PBEsol+DMFT run on Mn2Ir2Co2GaSi (No. 115) finished: largest lasting magnetic moment of any d shell in the paramagnetic regime = 3.626 μB, maximum instantaneous local moment of a d shell = 3.775 μB
PBEsol+DMFT run on MnGa2O4 (C2/m), (010) surface, 4.5 Å film (remark: not the ground state) finished: largest lasting magnetic moment of any d shell in the paramagnetic regime = 4.838 μB, maximum instantaneous local moment of a d shell = 4.854 μB
PBEsol+DMFT run on CrTiWN3 (P3m1) finished: largest lasting magnetic moment of any d shell in the paramagnetic regime = 0.840 μB, maximum instantaneous local moment of a d shell = 2.086 μB
PBEsol+DMFT run on Ta2Mo (No. 123) finished: largest lasting magnetic moment of any d shell in the paramagnetic regime = 0.077 μB, maximum instantaneous local moment of a d shell = 1.724 μB, mass enhancement factor = 1.040
PBEsol+DMFT run on Cd4MnSe4Te (I-4) finished: largest lasting magnetic moment of any d shell in the paramagnetic regime = 4.816 μB, maximum instantaneous local moment of a d shell = 4.836 μB
PBEsol+DMFT run on FeCoPt4Ni3 (No. 8) finished: largest lasting magnetic moment of any d shell in the paramagnetic regime = 2.687 μB, maximum instantaneous local moment of a d shell = 2.885 μB
PBEsol+DMFT run on Tl2Fe3S4 (No. 12), V_Tl^{×}, cell size N_atoms = 36 finished: largest lasting magnetic moment of any d shell in the paramagnetic regime = 2.706 μB, maximum instantaneous local moment of a d shell = 2.919 μB
PBEsol+DMFT run on TiCo7 (No. 225), V_Co^{×} (next to 12 Co), cell size N_atoms = 32 finished: largest lasting magnetic moment of any d shell in the paramagnetic regime = 0.635 μB, maximum instantaneous local moment of a d shell = 1.621 μB
PBEsol+DMFT run on Sr2MgIr3Sb4 (No. 21), Ru_Ir (4-fold site), 1 in every 9 substituted finished: largest lasting magnetic moment of any d shell in the paramagnetic regime = 0.412 μB, maximum instantaneous local moment of a d shell = 1.512 μB
PBEsol+DMFT run on Ta2RuAl3 (No. 194), (10-10) surface plane, 4.4 Å thick film finished: largest lasting magnetic moment of any d shell in the paramagnetic regime = 0.079 μB, maximum instantaneous local moment of a d shell = 1.445 μB, mass enhancement factor = 1.032
PBEsol+DMFT run on Ti4InSnC2 (No. 187) finished: largest lasting magnetic moment of any d shell in the paramagnetic regime = 0.048 μB, maximum instantaneous local moment of a d shell = 1.579 μB
PBEsol+DMFT run on TiTaCr4 (F-43m) finished: largest lasting magnetic moment of any d shell in the paramagnetic regime = 0.158 μB, maximum instantaneous local moment of a d shell = 1.974 μB